* Cu₂MgSiS₄ (Pmn2₁), positive charge carriers (holes): HSE06+SOC thermopower S with 1e+18 carriers/cm³ at 300 K 530 μV/K, thermopower S with 1e+19 carriers/cm³ at 300 K 335 μV/K, thermopower S with 1e+20 carriers/cm³ at 300 K 161 μV/K, thermopower S with 1e+21 carriers/cm³ at 300 K 65 μV/K
* BiScO4 (P2/c), holes: r2SCAN+SOC thermopower S with 1e+18 carriers/cm³ at 300 K 728 μV/K, thermopower S with 1e+19 carriers/cm³ at 300 K 530 μV/K, thermopower S with 1e+20 carriers/cm³ at 300 K 334 μV/K, thermopower S with 1e+21 carriers/cm³ at 300 K 156 μV/K